Ga(C2F3O2)(H2O)5²⁺ (aq), octahedral, singlet, ligand bound by 1 carboxyl O; ligand, in any protonation state: trifluoroacetate
functional: B3LYP-D4/C-PCM with no outer waters
bond length from Ga to the ligand's carboxyl O: 1.952 Å
shortest bond length from Ga to water: 1.996 Å
longest bond length from Ga to water: 2.012 Å

aqueous [Ga(C4H5O6)(H2O)5]²⁺, octahedral, singlet, ligand bound by 1 carboxyl O, protonated at alcohol O ×2 and carboxyl O; ligand, in any protonation state: L-tartrate
functional: B3LYP-D4/C-PCM with no outer waters
bond length from Ga to the ligand's carboxyl O: 1.935 Å
shortest bond length from Ga to water: 1.997 Å
longest bond length from Ga to water: 2.017 Å

Ga(C2H4NO2)(H2O)4²⁺ (aq), octahedral, singlet, ligand bound by 1 amine N and 1 carboxyl O; ligand, in any protonation state: glycinate
functional: B3LYP-D4/C-PCM with no outer waters
bond length from Ga to the ligand's carboxyl O: 1.932 Å
bond length from Ga to the ligand's amine N: 2.031 Å
shortest bond length from Ga to water: 2.013 Å
longest bond length from Ga to water: 2.051 Å